DFT results

With GGA-PBE, we obtain for Ti2RuFe [P4/mmm] an average volume per atom of 13.8 Å3/atom.
Calculations on Pd6AlBi [P4/mmm] (uniaxially strained by -1% along [001]) with GGA-PBEsol yield an energy difference ΔE with respect to the unstrained lattice of 0.554 meV atom⁻¹ and a stress along the uniaxial loading direction (positive for tension) of -1.167 GPa.
With GGA-PBEsol, we obtain for ZrGe3O8 [C222] a lattice parameter along the a axis of 5.345 Å, a unit-cell edge length b of 9.592 Å, a c lattice constant of 5.361 Å, a density ρ of 5.281 g/cm³, a mean NN distance of 1.911 Å and a smallest first-neighbour distance of zirconium of 2.040 Å.
With PBE+D3(BJ), we obtain for VPt3Se8 [P-3m1] (uniaxially strained by -2% along [1-100]) a magnetic moment per atom of 0.14 μB per atom.
With LDA, we obtain for ordered TlIn0.5Ga0.5Se2 [I-42m] (remark: without LO-TO splitting) a highest optical phonon frequency at Γ of 254 cm^-1.
With GGA-PBE, we obtain for AgAl3 [Cmmm] a DOS within ~0.2 eV of EF of 0.358 states/eV per atom.
Calculations on a two-dimensional crystal of PtS2 with GGA-PBE yield a mean in-plane stiffness (2D Young's modulus) of 84.05 N/m.
Calculations on ordered In0.5Al0.5P0.5Sb0.5 [Pmm2] with LDA yield a compression modulus of 63 GPa.
Calculations on wurtzite GeC with GGA-PBEsol yield a lattice parameter along the a axis of 3.217 Å, a c lattice constant of 5.295 Å, a density ρ of 5.922 g/cm³, a mean NN distance of 1.972 Å, a smallest first-neighbour distance of carbon of 1.972 Å and a largest C–ligand distance in the first coordination shell of 1.984 Å.
Calculations on HfVTiO6 [P3m1] (under 10 GPa pressure) with GGA-PBEsol yield a DOS within ~0.2 eV of EF of 0.265 states/eV per atom, a spin polarisation near the Fermi level of 100 % and a largest on-site spin moment of 1.158 μB.
With LDA, we obtain for Hf3Nb2O10 [I4/mmm] (remark: doubtful: the average over energy may be far from the value at the Fermi level itself, and can even change the other way) a DOS within ~0.4 eV of EF of 0.543 states/eV per atom.
With GGA-PBE, we obtain for antifluorite Mg2Pb (uniaxially strained by +2% along [110]) a frequency of the lowest Γ-point optical mode (negative values denote imaginary frequencies) of 156.2 cm^-1.
With GFN1-xTB (tight binding), we obtain for ordered W0.25Mo0.75S2 [Pmm2] (+1.6% equibiaxial strain in (001)) (remark: doubtful: it relaxed to a cell whose proportions differ from the given one's by over 8%) a hole effective mass mh* harmonically averaged over directions of 1.049 m_e, an energy difference ΔE with respect to the unstrained lattice of 3.325 meV atom⁻¹ and an average in-plane normal stress (+ tensile, − compressive) of 1.808 GPa.
Calculations on Ag3Pt [Pm-3m] (using the Ag3In cell parameters) with revPBE (remark: doubtful) yield a DOS within ~0.2 eV of EF of 0.292 states/eV per atom.
With GGA-PBEsol, we obtain for CdZnGeO4 [Imma] an average volume per atom of 11.6 Å3/atom.
Calculations on ordered LiTa0.5Nb0.5O3 [R3] with r²SCAN yield a calculated lowest direct bandgap of 3.938 eV.
With GGA-PBE, we obtain for ordered Mg0.2Zn0.8O [R3m] (under 5 GPa pressure) an electron effective mass m* of 0.17 m_e.
With LDA, we obtain for MoN [P-62m] (using the TaN cell parameters) a DOS within ~0.2 eV of EF of 1.003 states/eV per atom.
Calculations on ScCl3 [R-3] (+4.5% equibiaxial strain in (0001)) with PBE+D3(BJ) yield a calculated bandgap energy of 3.61 eV.
Calculations on ordered LiCl0.8Br0.2 [R-3m] with GGA-PBEsol yield a density ρ of 2.514 g/cm³, a mean NN distance of 2.558 Å, a lattice parameter along the a axis of 3.634 Å, a c lattice constant of 44.44 Å and an average Li-site bond length (6 nearest neighbors) of 2.569 Å.
With SCAN, we obtain for PbSi2N4 [P21/m] (remark: doubtful) a hole effective mass mh* harmonically averaged over directions of 1.553 m_e.
With CHGNet 0.3.0 (machine-learned potential), we obtain for MgFeO3 [R-3] (+3% equibiaxial strain in (0001)) an average volume per atom of 10.7 Å3/atom.
With LDA, we obtain for Co3RhAl4 [Im-3m] (using the Ru3RhAl4 cell parameters) a DOS within ~0.2 eV of EF of 0.517 states/eV per atom and a largest on-site spin moment of 0.000 μB.
Calculations on PdMoSe4 [P2/m] (using the PtMoSe4 cell parameters) with r2SCAN+rVV10 yield a mean NN distance of 2.532 Å and an average Pd-site bond length (6 nearest neighbors) of 2.547 Å.
With PBE+rVV10L+U, we obtain for AgCuCr2O4 [C2/m] (shear strain of +4.5% between the [100] and [010] directions) a magnetic moment per atom of 0.75 μB per atom.
With GGA-PBEsol, we obtain for YAl7N8 [P4/mmm] a lattice parameter along the a axis of 3.013 Å, a c lattice constant of 16.40 Å, a density ρ of 4.347 g/cm³ and a mean NN distance of 1.975 Å.
Calculations on Sn2Sb2Te5 [P-1] (P-1-ordered, unlike-pair fraction 39%) with PET-MAD-S 1.6 (machine-learned potential) yield an average volume per atom of 34.2 Å3/atom.
With MACE-MPA-0 (machine-learned potential), we obtain for TiHf2NbSi8 [Pmm2] a G_VRH of 101.8 GPa, a Hill Young's modulus EH of 251.7 GPa, a Poisson's ratio νH in the Hill approximation of 0.236, a vL (polycrystal) of 6.728 km/s, a transverse acoustic velocity vT in polycrystalline form of 3.955 km/s and a Debye temperature from elastic constants of 525.0 K.
Calculations on Cd3Mg3SeTe5 [Cm] with GGA-PBEsol yield a hole effective mass mh* harmonically averaged over directions of 0.256 m_e.
With LDA, we obtain for ordered Ge0.25Si0.75 [Fmm2] (-1% equibiaxial strain in (100)) an average volume per atom of 20.9 Å3/atom.
Calculations on ordered GaP0.5As0.5 [P-4m2] (using the In2PAs cell parameters) with GFN1-xTB (tight binding) yield a frequency of the lowest Γ-point optical mode (negative values denote imaginary frequencies) of 81.92 cm^-1.
With PET-OMat-S+D3(BJ) (machine-learned potential), we obtain for ordered Ga0.875Al0.125P0.25As0.75 [R3] (ε_biax = +2.4% in the (0001) plane, all other strains zero) an energy difference ΔE with respect to the unstrained lattice of 11.94 meV atom⁻¹ and an average in-plane normal stress (+ tensile, − compressive) of 3.672 GPa.